We ran GFN1-xTB (tight binding) on tetragonal zirconium diselenide (space group P4_2/nmc, no. 137) and found that its energy per atom referenced to the Pca21 structure is 76.88 meV/atom. We ran LDA on tetragonal hafnium oxide (remark: doubtful: it includes the strain energy of another functional's geometry) and found that its energy per atom referenced to the Pca21 structure is 24.11 meV/atom.